## AuVTi2 (P4_2/mmc, No. 131)
PET-OMat-S (machine-learned potential) results
shear modulus (Hill average): 73.92 GPa
Young's modulus (Hill average): 189.8 GPa
elastic constant C11: 259.6 GPa
elastic constant C12: 77.89 GPa
elastic constant C13: 88.57 GPa
elastic constant C33: 293.9 GPa

## Pr5P4S (Immm, No. 71)
PBEsol+U+SOC results
magnetic moment: 1.00 μB/atom

## GaHf2N (R-3m, No. 166)
TPSS results
calculated band gap: 0.00 eV

## Cu6Si (R-3m, No. 166)
SevenNet-l3i5 (machine-learned potential) results
formation energy: -0.01 eV/atom

## TaBiS4 (P2/m, No. 10)
rVV10 results
shear modulus (Hill average): 23.77 GPa
Young's modulus (Hill average): 58.72 GPa
Poisson's ratio (Hill average): 0.235

## Ga2HgPtBa (I-4m2, No. 119)
PBEsol results
density of states within about 0.2 eV of the Fermi level: 0.622 states/eV per atom

## Pt3V2S4Se6 (P3m1, No. 156)
r2SCAN+D3(BJ) results
magnetic moment: 0.16 μB/atom

## CaRhO3 (Cmcm)
SevenNet-l3i5 (machine-learned potential) results
volume: 11.6 Å³/atom

## Cu2YMg (P6_3/mmc, No. 194)
HSE06 results
calculated band gap: 0.00 eV

## InAgGd (P-62m, No. 189)
rMS-RPBEl results
remark: doubtful: it includes the strain energy of another functional's geometry
formation energy: -0.47 eV/atom

## BaZnO2 (barium zincate) (P4/nmm, No. 129)
r2SCAN results
onset of strong absorption (10 per μm): 4.034 eV
reflectance at 589 nm: 12.88 %
refractive index at 589 nm: 2.120
extinction coefficient at 589 nm: 0.000
refractive index at 193 nm: 2.425
extinction coefficient at 193 nm: 0.671

## GaAlIn8As10 (Cm, No. 8), -1% [010] uniaxial strain
r2SCAN results
longest distance from As to its first shell of neighbours: 2.646 Å
mean transverse strain: 0.268 %

## In2Zn2S5 (R3m, No. 160), biaxial ε∥ = -0.75%, (11-20) plane
HSE06+D3 results
calculated band gap: 1.10 eV
observed: unstrained In2Zn2S5 (IIIa, R3m): band gap = 2.65 eV (77 K, direct, E perpendicular to c, reflection)

## ZrLaNO2 (Pmma, No. 51)
r2SCAN results
density: 6.349 g/cm³
mean distance to the nearest neighbour: 2.157 Å
lattice constant a: 5.995 Å
lattice constant b: 3.989 Å
lattice constant c: 6.041 Å
mean distance from the Zr site to its 6 nearest neighbours: 2.106 Å

## anatase HfO2 (I41/amd)
r2SCAN+SOC results
electron effective mass: 0.62 m_e

## VTaNb2Ge2 (Immm, No. 71)
optB88-vdW results
calculated band gap: 0.00 eV